Calculated properties

amorphous In-Zn-O with In:Zn = 1:2, Zn atom (bonded to 4 O at 1.90 to 2.15 Å), quenched, defect-free, sample ID 2 by r2SCAN with semicore states (remark: such values missed their lab check; a learned potential made the glass) -> ⁶⁷Zn quadrupole coupling constant (C_Q) 26.5 MHz
amorphous Si₄₀C₄₄H₆₀ (SiC:H, [H] = 42 at.%), one HCl molecule, transition state with a closest contact of 1.39 Å between two H atoms, at the bottleneck of one cell, centered 1.55 Å from the nearest atom of the glass before insertion by r2SCAN+rVV10 (remark: the glass is a bond-switching model; for the intact gas, which may also react with the glass) -> harmonic vibrational frequency of the guest's highest mode with the glass atoms frozen 2370 cm^-1, 2nd highest harmonic eigenfrequency of the guest with the glass immobilised 560 cm^-1, guest harm. vib. freq. (3rd highest, glass fixed) 480 cm^-1, harmonic wavenumber ν̃ of the 4th highest guest mode in a rigid glass matrix 280 cm^-1, harmonic wavenumber ν̃ of the 5th highest guest mode in a rigid glass matrix 190 cm^-1
amorphous InGaZnO4 of low density (4.75 g/cm³), In atom (bonded to 5 O; 3.90 Å from the defect) at an O vacancy (charge +2; the missing O was bonded to 2 In and 1 Zn; nearest metals In at 2.5 Å, Zn at 2.6 Å, In at 2.7 Å, Ga at 3.3 Å and Ga at 3.6 Å) by DFT (r2SCAN) (remark: not checked against measurements; a learned potential made the glass; the structure isn't a minimum in HSE06; includes a lasting rearrangement of the glass; without the cell's charged background, about 0.2 eV higher per unit of positive charge; with the core hole its sign may differ) -> initial-state chemical shift of the In 1s binding energy from its mean in the defect-free film 0.13 eV, initial-state ΔBE(In 1s) vs. the same atom without the defect 0.16 eV
aqueous conversion of [Ru(P2O7)(H2O)4]⁻ (octahedral, doublet, ligand bound by 2 phosphoryl O) to [Ru(H2P2O7)(OH)2(H2O)2]⁻ (octahedral, doublet, ligand bound by 2 phosphoryl O, protonated at phosphoryl O ×2), balanced by liquid water; ligand, in any protonation state: pyrophosphate by LC-ωPBE-D3(BJ)/SMD//B3LYP-D4 with no outer waters (remark: not checked against measurements) -> ΔG°(25 °C) 1.8 kJ/mol
monoclinic Ga₂O₃, Auᵢ by DFT (r2SCAN) -> nearest-neighbour distance d_NN of Au (neighbour: O), charge +3 1.96 angstrom, nearest-neighbour distance d_NN of Au (neighbour: O), charge +1 1.98 angstrom
clean Ru(0001) surface, reaction [C4H9N]H* + Ru(EtCp)2 → [C4H9N]Ru(EtCp)* + EtCpH (Ru(EtCp)2 = bis(ethylcyclopentadienyl)ruthenium) at a full inhibitor layer of butylamine (bound by BuNH2 → C4H10N* + ½ H2; 2.5 per nm²), 1.57 nm² supercell by r2SCAN+rVV10 (remark: an unconfirmed saddle) -> net Bader charge of the reacting N atom at the TS -1.06 e, net Bader charge of the reacting H atom at the TS 0.27 e, net Bader charge of the reacting Ru atom at the TS 0.81 e, net Bader charge of the reacting C atom at the TS -0.13 e
amorphous In-Ga-Zn oxide (In:Ga:Zn = 2:1:2), O atom (bonded to 3 In and 1 Zn; 3.05 Å from the defect) at an O vacancy holding one H (charge -1; as H on metal; the missing O was bonded to 2 In, 1 Ga and 1 Zn; nearest metals Zn at 1.9 Å, In at 2.0 Å, In at 2.5 Å, Ga at 2.6 Å and Zn at 3.2 Å) by DFT (r2SCAN) (remark: not checked against measurements; a learned potential made the glass; metals trap two of the electrons, and in HSE06 such forms are almost never as stable as charge +1; without the cell's charged background, about 0.2 eV higher per unit of positive charge; with the core hole its sign may differ) -> initial-state chemical shift of the O 1s binding energy from its mean in the defect-free film 0.35 eV, initial-state ΔBE(O 1s) vs. the same atom without the defect 0.20 eV
overall reaction IrF₆(g) + (4/5) Si₂H₆(g) = IrSi(s) + (3/5) SiHF₃(g) + (21/5) HF(g) by CCSD(T) with measured sublimation enthalpies and rev-vdW-DF2's formation energy of the solid -> enthalpy of reaction at 298 K -12.11 eV
[NiCl₄(H₂O)₂]²⁻ dianion in the aqueous phase, octahedral coordination, spin triplet by ωB97M-V/SMD//B3LYP-D4 with no outer waters (remark: a species may have a lower form) -> smallest WBI between Ni and a bonded Cl atom 0.20, max Wiberg BO for Ni–Cl bonds 0.26, Wiberg bond index (WBI) of the Ni–water bond 0.12
electron-induced ion-pair dissociation of gaseous GaCl₂(NH₃) into NH₃⁺ and GaCl₂⁻ by B2GP-PLYP-D3(BJ)//ωB97X-D3(BJ) (remark: not checked against measurements) -> thermodynamic threshold energy at 0 K 7.95 eV
pseudomorphic Cu on graphene by r2SCAN+rVV10 (remark: this method missed its lab check on wetting) -> energy per atom to add ML 1, referenced to strain-free bulk metal (negative if wetting) 0.91 eV, differential formation energy per atom of monolayer 2 (reference: unstrained bulk metal) 0.20 eV, differential formation energy per atom of monolayer 3 (reference: unstrained bulk metal) 0.01 eV, energy per unit area to cover the bare substrate with one monolayer taken from the bulk metal 2.79 J m⁻², E_b per atom at 1 ML vs. free atoms (positive = bound) 3.23 eV
isolated neutral Mo–Lu diatomic system, lowest-energy spin-unrestricted solution found by scalar-relativistic r2SCAN -> ⟨S²⟩ value at R = 1.4 Å 0.75, ⟨S²⟩ value at R = 1.5 Å 0.76, ⟨S²⟩ value at R = 1.6 Å 0.76, ⟨S²⟩ value at R = 1.8 Å 3.79, ⟨S²⟩ value at R = 2 Å 3.88, ⟨S²⟩ value at R = 2.2 Å 3.97
amorphous In-Zn-O with In:Zn = 1:1, O atom (bonded to 4 In; 3.37 Å from the defect) at interstitial H (charge -1; as H on metal; nearest metals Zn at 1.7 Å, Zn at 1.8 Å, In at 2.2 Å, Zn at 3.3 Å and Zn at 3.3 Å) by DFT (r2SCAN) (remark: such values missed their lab check; a learned potential made the glass; usually not the lowest form at this charge; includes a lasting rearrangement of the glass) -> ¹⁷O quadrupolar coupling constant C_Q 1.41 MHz, quadrupole asymmetry parameter η 0.51
isolated neutral Kr–Ba diatomic system, lowest electronic state found, positive when Ba carries the partial positive charge by scalar-relativistic r2SCAN -> electric dipole moment at an internuclear distance of 1.4 Å -0.47 D, electric dipole moment at an internuclear distance of 1.5 Å -1.33 D, electric dipole moment at an internuclear distance of 1.6 Å -0.83 D, electric dipole moment at an internuclear distance of 1.8 Å -0.12 D, electric dipole moment at an internuclear distance of 2 Å -0.02 D, electric dipole moment at an internuclear distance of 2.2 Å -0.46 D
h-BN-like GaN with 50% Y substitution on the cation sublattice, layers constrained to be planar, unstressed, disorder represented by a single Ga₂₄Y₂₄N₄₈ quasirandom cell by r2SCAN+rVV10 (remark: the same calculation in HSE06 missed its lab check) -> calculated VBM–CBM gap (counting any defect levels) 1.5 eV
SiN(CH₃)₂(ads) → N(CH₃)₂(ads) + Si(ads) on Si-terminated NbSi₂(101̄2) by harmonic transition-state theory on optB88-vdW//rev-vdW-DF2 (remark: the same calculation in rev-vdW-DF2 missed its lab check on barriers; a lower path, on which other bonds change too, may exist) -> log10(k_1/s⁻¹), forward step, T = 200 °C 3.6, log10(k_1/s⁻¹), forward step, T = 300 °C 5.0, log10(k_1/s⁻¹), forward step, T = 400 °C 6.1, log₁₀(k_−1/s⁻¹), reverse step, per site with θ = 1 for each reacting adsorbate, T = 300 °C 4.9
amorphous In2O3, O atom (bonded to 3 In; to 4 In without the defect; 1.65 Å from the defect) at interstitial H (charge -1; as a hydroxyl; nearest metals In at 2.3 Å, In at 2.6 Å, In at 2.7 Å, In at 2.8 Å and In at 3.0 Å) by LAK on r2SCAN geometries (remark: such values missed their lab check; a learned potential made the glass; it may ionize in a larger cell; metals trap two of the electrons, and in HSE06 such forms are almost never as stable as charge +1; includes a lasting rearrangement of the glass) -> ¹⁷O quadrupolar coupling constant C_Q 2.26 MHz
Lu-doped monoclinic HfO₂ (P21/c) with Lu on 18.8% of cation sites and charge-compensating vacancies on 4.69% of O sites, unstressed, disorder represented by a single Hf₂₆Lu₆O₆₁ quasirandom cell by DFT (r2SCAN) (remark: not checked against measurements) -> ε_∞ (mean) 4.36
hydroxylated monoclinic ZrO2(-111), with 2.3 terminal OH, 2.3 bridging OH and 2.3 H2O per nm², etch step *Zr + *OH + HF(g) → *Zr-F + H2O(g) (HF turning OH into H2O), 1.33 nm² surface cell by r2SCAN+rVV10 -> position of the slab's highest filled level prior to reaction, with the vacuum level set to zero -6.65 eV, vacuum-referenced lowest unoccupied eigenvalue of the slab prior to the step -2.17 eV, vacuum-referenced energy of the slab's highest occupied state after reaction and desorption of any volatile product -6.66 eV, position of the slab's lowest empty electronic level after the step and loss of any gaseous product (vacuum level set to zero) -2.21 eV
gas-phase reaction BH2(NEtMe) → BH(NEtMe) + H by PBE0-D3(BJ) -> R(B-H_LG) in the reactant, LG = leaving group 1.197 angstrom, total Mayer-Wiberg bond order to the leaving ligand 0.98, relaxed force constant of the bond that breaks 368 N/m, atoms-in-molecules (AIM) charge on the leaving ligand in the reactant -0.64 e, electronic bond dissociation energy without fragment relaxation 451 kJ/mol
isolated neutral Zr–Sn diatomic system, lowest potential curve found, separated-atom asymptote set to zero by scalar-relativistic r2SCAN (remark: not checked against measurements) -> energy relative to the separated atoms at R = 0.7 Å 992.1 eV, energy relative to the separated atoms at R = 0.8 Å 590.2 eV, energy relative to the separated atoms at R = 0.9 Å 364.1 eV, energy relative to the separated atoms at R = 1 Å 234.3 eV
(101) surface of α-cristobalite SiO₂ with a single-silanol density of 4.9 nm⁻², Zr atom (bonded to 4 F, and to 2 O of the surface) of intact adsorbed ZrF4, surface coverage 0.61 nm⁻² by HSE06 ΔSCF on r2SCAN+rVV10 geometries (remark: its lab check passed, but had no case like this; its calibration, in a metal, may not carry over; less sure for a transition metal in a compound) -> binding energy E_b of the zirconium 3d5/2 level with respect to the vacuum level of the surface without adsorbates (calibrated to one measured line) 189.35 eV
gaseous BeF2 by PBE0-D3(BJ) -> molecular dipole 0.00 D, energy of the highest-lying occupied molecular orbital -11.78 eV, calculated HOMO–LUMO gap 11.01 eV, zero-point vibrational correction 17.6 kJ/mol, standard molar entropy S°_m(298 K) 228 J/(mol K), strongest infrared absorption peak, harmonic wavenumber 1568 cm^-1
gas-phase dissociation VO(OiPr)3⁺ → V(OiPr)3 + O⁺ by ωB97M-V//ωB97X-D3(BJ) (remark: not checked against measurements) -> 0 K dissociation energy 10.57 eV